Calculated properties

| formula | case | method | result |
|---|---|---|---|
| one Ca atom on free-standing monolayer 1H-WS2 with O in place of one S of the upper face | at the transition state for passing through | r²SCAN+rVV10 | out-of-plane position relative to the sheet centre plane -0.23 Å; Ca Bader charge 1.22 e; Ca magnetic moment (Hirshfeld) 0.00 μB; total spin magnetic moment 0.0 μB; minimum Ca–O separation 2.06 Å; minimum Ca–W separation 2.34 Å |
| one Pb atom on a substrate-free 1T-HfS₂ single layer with an isolated S vacancy in the upper atomic plane of S | transition-state structure for through-plane migration across the sheet | r²SCAN+rVV10 | out-of-plane position relative to the sheet centre plane -0.82 Å; Pb Bader charge 0.13 e; minimum Pb–S separation 2.49 Å; minimum Pb–Hf separation 2.71 Å; energy required to deform the sheet 4.28 eV |